- wurtzite GaN (P63mc), interstitial P, neutral, 1 unpaired electron, 1e20 defects/cm³: HSE06 (partly with r2SCAN force constants) + T-matrix and Boltzmann transport (remark: the same calculation in r2SCAN missed its lab check; leaves out scattering by the defect's spin or reorientation; from a small supercell, whose images affect the defect strongly) average phonon-defect scattering rate at 1 THz 0.19 ns⁻¹, average phonon-defect scattering rate at 1.5 THz 1.1 ns⁻¹, average phonon-defect scattering rate at 2 THz 4.5 ns⁻¹, average phonon-defect scattering rate at 3 THz 66 ns⁻¹, average phonon-defect scattering rate at 4 THz 140 ns⁻¹, average phonon-defect scattering rate at 6 THz 91 ns⁻¹
- antipolar orthorhombic (Pbca) ZrO2 with Al on 6.25% of the cation sites and Ta on 6.25% of the cation sites, clamped to the polar phase's (001) plane at 0% biaxial strain, in its own lowest orientation, one quasi-random Zr28Al2Ta2O64 cell: r2SCAN+rVV10 ECN of O 3.4, average bond distance of O to its bonded neighbors 2.125 angstrom
- W impurity in the Σ27 (115)/[1-10] symmetrical tilt grain boundary of fcc Cu, replacing Cu at the most open boundary site, coverage of one solute atom per 1.00 nm²: r2SCAN (remark: this method missed its lab check) solute binding energy relative to a substitutional site in bulk Cu, negative if bound -0.42 eV
- rhombohedral Bi2Se3, palladium-for-bismuth substitution (PdBi): r2SCAN+rVV10 with HSE06 band edges (remark: spin-orbit coupling matters here, and is left out; less sure for a partly filled d or f shell; a charge may not be stable; this method missed its lab check) trap level Et − Ev (+1/0) 0.31 eV, trap depth Ec − Et (+1/0) 0.50 eV, trap level Et − Ev (0/-1) 0.51 eV, trap depth Ec − Et (0/-1) 0.30 eV